compound  space group  case  theory  electron affinity χ [eV]  observed
Ga2SeS  P-3m1  sheet, 2 layers  PBE+D3(BJ)  3.81  -
Ga3AlIn2N6  P31m  (10-10) facet, t_film = 4.9 Å  HSE06@PBE  4.11  -
B1 yttrium nitride  -  (001) facet, t_film = 4.9 Å  HSE06@PBE  1.85  -
chalcopyrite zinc silicon phosphide  -  (110) facet, t_film = 9.6 Å  PW91  4.62  -
ordered SrCaSi0.5Ge0.5  Pmn21  (100) facet, t_film = 9.8 Å  PBEsol  2.67  -
TiSiC2  P63mc  (10-10) facet, t_film = 8.3 Å  PBE  2.88  -
cubic diamond (carbon)  -  (111) facet, H-terminated 16.5 Å slab  LAK  0.50  -
CoPAs2Cl2  C2  nanosheet, thickness 1 layer  rev-vdW-DF2  4.98  -
WSeTe  P-3m1  nanosheet, 4-layer stack  rev-vdW-DF2  3.67  -
GeSi2C2Sn  P3m1  (11-20) surface, 5.2 Å film  PBEsol  4.49  -
ZrSSe  C2/m  nanosheet, thickness 1 layer  LDA  5.44  -
orthorhombic LaScO3  Pnma  (001) surface, 5.6 Å film  PBEsol  2.13  -
aluminum antimonide  F-43m  (110) facet, t_film = 19.6 Å  PBEsol  4.29  electron affinity 3.6 eV (single crystal, (110) face, 300 K)
ZrTiO4  P2/c  (001) surface, 5.1 Å film  PBEsol  3.34  -
InGa2Se2S  -  nanosheet  PBEsol  4.00  -
orthorhombic barium bromide  Pnma  (001) facet, t_film = 9.9 Å  PBEsol+D3(BJ)  1.54  -